r2SCAN meta-GGA predicts that an O atom (bonded to 3 In and 1 Zn; 3.17 Å from the defect) at an O vacancy (charge 0; the missing O was bonded to 1 In, 1 Ga and 1 Zn; nearest metals In at 1.6 Å, Ga at 1.7 Å, Zn at 2.2 Å, Zn at 3.0 Å and Ga at 3.6 Å) in amorphous InGaZnO4 (remark: such values missed their lab check; a learned potential made the glass) has a ¹⁷O C_Q of -2.73 MHz and a quadrupole asymmetry parameter η of 0.66.